[r2SCAN+rVV10] trigonal ordered HgSe₀.₅S₀.₅ (P3m1): heat of formation = -0.20 eV atom⁻¹